DFT results

When a Ga vacancy near the interface of Al2O3 on GaN(0001) (0.8 Å into the GaN from interface 1, the Ga face, (0001), of GaN against Al2O3, at a site bonded to 3 N + 1 O) is calculated with HISS (remark: one site in one model; a metastable level in HSE06; includes a wider rearrangement of the stack; not converged with the cell's size; the same calculation in HSE06 missed its lab check), the thermodynamic charge-state transition energy (-1/-2) from the valence band top of GaN is 2.15 eV.
We ran TASK on an N vacancy near the interface of Si3N4 on the polar faces of GaN (5.3 Å into the amorphous Si3N4 from interface 2, the N face, (000-1), of GaN against Si3N4, at a site bonded to 3 Si) (remark: one site in one model; includes a wider rearrangement of the stack; the defect moves or rebonds away from this site; not converged with the cell's size; the same calculation in HSE06 missed its lab check) and found that its thermodynamic charge-state transition energy (+3/+1) from the valence band top of GaN is 1.27 eV.
We ran r2SCAN on a Ga dangling bond (backed by three N) with Ge in place of the Ga near the interface of SiO2 on the polar faces of GaN (d = 0.7 Å into GaN, interface 1: Ga-polar GaN(0001)/SiO2) (remark: one site in one model; the same calculation in HSE06 missed its lab check) and found that its thermodynamic charge-state transition energy (+2/+1) from the valence band top of GaN is 0.52 eV and its thermodynamic charge-state transition energy (+1/0) from the valence band top of GaN is 1.29 eV.